Computed values

single Ir adatom at an A-type step on Ir(111) with In in every other edge site by transition-state theory on r²SCAN+rVV10 (remark: this method missed its lab check on barriers; the adatom is metastable, as it's lower once it enters or rearranges the surface; the added element's arrangement is assumed; the prefactor is assumed, and may be tenfold off) -> rate constant k(25 °C) per path for descent of the step by the exchange mechanism 5.3e+09 s⁻¹, rate constant k(100 °C) per path for descent of the step by the exchange mechanism 1.8e+10 s⁻¹, rate constant k(250 °C) per path for descent of the step by the exchange mechanism 7.5e+10 s⁻¹
lone Fe adatom on stepped Cu(111) at the B step (triangular microfacet) by transition-state theory on RPBE with r²SCAN+rVV10's prefactor (remark: the same calculation in r2SCAN+rVV10 missed its lab check on barriers; the prefactor is assumed, and may be tenfold off) -> rate constant k(25 °C) per path for descent of the step by the exchange mechanism 2e+10 s⁻¹, rate constant k(100 °C) per path for descent of the step by the exchange mechanism 5.2e+10 s⁻¹
single Zn atom adsorbed at an A-type, square-microfaceted step of Ag(111) by transition-state theory on PBEsol with r²SCAN+rVV10's prefactor (remark: the same calculation in r2SCAN+rVV10 missed its lab check on barriers; the prefactor is assumed, and may be tenfold off) -> rate constant k(25 °C) per path for descent of the step by the exchange mechanism 5.9e+07 s⁻¹, rate constant k(100 °C) per path for descent of the step by the exchange mechanism 4.6e+08 s⁻¹, rate constant k(250 °C) per path for descent of the step by the exchange mechanism 4.7e+09 s⁻¹, rate constant k(400 °C) per path for descent of the step by the exchange mechanism 1.7e+10 s⁻¹
In adatom at a close-packed Nb(110) step by transition-state theory on r²SCAN+rVV10 with PBEsol's prefactor (remark: this method missed its lab check on barriers; the program warned about an electronic state; the slab's magnetism may be an artefact; the prefactor is assumed, and may be tenfold off) -> rate constant k(25 °C) per path for descent of the step by the exchange mechanism 3000 s⁻¹, rate constant k(100 °C) per path for descent of the step by the exchange mechanism 160000 s⁻¹, rate constant k(250 °C) per path for descent of the step by the exchange mechanism 1.5e+07 s⁻¹, rate constant k(400 °C) per path for descent of the step by the exchange mechanism 1.8e+08 s⁻¹
a single Mo adatom at a B step (with a triangular microfacet) of Mg(0001) by transition-state theory on RPBE with r²SCAN+rVV10's prefactor (remark: the same calculation in r2SCAN+rVV10 missed its lab check on barriers; the adatom is metastable, as it's lower once it enters or rearranges the surface; functionals disagree on its spin; the prefactor is assumed, and may be tenfold off; only a scale, as the barrier is under 3 kT) -> rate constant k(25 °C) per path for descent of the step by the exchange mechanism 6.7e+11 s⁻¹, rate constant k(100 °C) per path for descent of the step by the exchange mechanism 7.3e+11 s⁻¹, rate constant k(250 °C) per path for descent of the step by the exchange mechanism 7.9e+11 s⁻¹, rate constant k(400 °C) per path for descent of the step by the exchange mechanism 8.3e+11 s⁻¹
lone Mg adatom on stepped Pd(111) at the B step (triangular microfacet) by transition-state theory on PBEsol (remark: the same calculation in r2SCAN+rVV10 missed its lab check on barriers; the program warned about an electronic state; the prefactor is assumed, and may be tenfold off) -> rate constant k(25 °C) per path for descent of the step by the exchange mechanism 1.1e+06 s⁻¹, rate constant k(100 °C) per path for descent of the step by the exchange mechanism 2.1e+07 s⁻¹, rate constant k(250 °C) per path for descent of the step by the exchange mechanism 6.3e+08 s⁻¹, rate constant k(400 °C) per path for descent of the step by the exchange mechanism 4.2e+09 s⁻¹
Ag adatom at a close-packed Al(100) step by transition-state theory on r²SCAN+rVV10 (remark: this method missed its lab check on barriers; the prefactor is assumed, and may be tenfold off) -> rate constant k(25 °C) per path for descent of the step by the exchange mechanism 2.5 s⁻¹, rate constant k(100 °C) per path for descent of the step by the exchange mechanism 660 s⁻¹, rate constant k(250 °C) per path for descent of the step by the exchange mechanism 380000 s⁻¹, rate constant k(400 °C) per path for descent of the step by the exchange mechanism 1.3e+07 s⁻¹
lone W adatom on stepped Os(0001) at the B step (triangular microfacet) by transition-state theory on r²SCAN+rVV10 (remark: this method missed its lab check on barriers; the prefactor is assumed, and may be tenfold off) -> rate constant k(25 °C) per path for descent of the step by the exchange mechanism 2.8e-05 s⁻¹, rate constant k(100 °C) per path for descent of the step by the exchange mechanism 0.071 s⁻¹, rate constant k(250 °C) per path for descent of the step by the exchange mechanism 550 s⁻¹, rate constant k(400 °C) per path for descent of the step by the exchange mechanism 79000 s⁻¹
W adatom at a close-packed Rh(100) step by transition-state theory on PBEsol (remark: the same calculation in r2SCAN+rVV10 missed its lab check on barriers; the adatom is metastable, as it's lower once it enters or rearranges the surface; the prefactor is assumed, and may be tenfold off) -> rate constant k(25 °C) per path for descent of the step by the exchange mechanism 6100 s⁻¹, rate constant k(100 °C) per path for descent of the step by the exchange mechanism 320000 s⁻¹, rate constant k(250 °C) per path for descent of the step by the exchange mechanism 3e+07 s⁻¹, rate constant k(400 °C) per path for descent of the step by the exchange mechanism 3.7e+08 s⁻¹
lone Ta adatom on stepped Ru(0001) at the B step (triangular microfacet) by transition-state theory on PBEsol (remark: the same calculation in r2SCAN+rVV10 missed its lab check on barriers; the prefactor is assumed, and may be tenfold off) -> rate constant k(25 °C) per path for descent of the step by the exchange mechanism 470 s⁻¹, rate constant k(100 °C) per path for descent of the step by the exchange mechanism 41000 s⁻¹, rate constant k(250 °C) per path for descent of the step by the exchange mechanism 6.7e+06 s⁻¹, rate constant k(400 °C) per path for descent of the step by the exchange mechanism 1.1e+08 s⁻¹
a single Pt adatom at an A step (with a square microfacet) of Ti(0001) by transition-state theory on RPBE with PBEsol's prefactor (remark: the same calculation in r2SCAN+rVV10 missed its lab check on barriers; the prefactor is assumed, and may be tenfold off) -> rate constant k(25 °C) per path for descent of the step by the exchange mechanism 48 s⁻¹, rate constant k(100 °C) per path for descent of the step by the exchange mechanism 6600 s⁻¹, rate constant k(250 °C) per path for descent of the step by the exchange mechanism 1.8e+06 s⁻¹, rate constant k(400 °C) per path for descent of the step by the exchange mechanism 4e+07 s⁻¹
single Al adatom at a close-packed step of fcc Co(100) by transition-state theory on RPBE (remark: the same calculation in r2SCAN+rVV10 missed its lab check on barriers; the prefactor is assumed, and may be tenfold off) -> rate constant k(25 °C) per path for descent of the step by the exchange mechanism 100 s⁻¹, rate constant k(100 °C) per path for descent of the step by the exchange mechanism 14000 s⁻¹, rate constant k(250 °C) per path for descent of the step by the exchange mechanism 4.1e+06 s⁻¹, rate constant k(400 °C) per path for descent of the step by the exchange mechanism 9.4e+07 s⁻¹
W adatom at a close-packed Ta(110) step by transition-state theory on RPBE with PBEsol's prefactor (remark: the same calculation in r2SCAN+rVV10 missed its lab check on barriers; the prefactor is assumed, and may be tenfold off) -> rate constant k(25 °C) per path for descent of the step by the exchange mechanism 4.1e+06 s⁻¹, rate constant k(100 °C) per path for descent of the step by the exchange mechanism 5.7e+07 s⁻¹, rate constant k(250 °C) per path for descent of the step by the exchange mechanism 1.1e+09 s⁻¹, rate constant k(400 °C) per path for descent of the step by the exchange mechanism 6e+09 s⁻¹
a single Mg adatom at a B step (with a triangular microfacet) of Au(111) by transition-state theory on r²SCAN+rVV10 (remark: this method missed its lab check on barriers; the prefactor is assumed, and may be tenfold off; only a scale, as the barrier is under 3 kT) -> rate constant k(25 °C) per path for descent of the step by the exchange mechanism 1.8e+11 s⁻¹, rate constant k(100 °C) per path for descent of the step by the exchange mechanism 3e+11 s⁻¹, rate constant k(250 °C) per path for descent of the step by the exchange mechanism 5.1e+11 s⁻¹, rate constant k(400 °C) per path for descent of the step by the exchange mechanism 6.9e+11 s⁻¹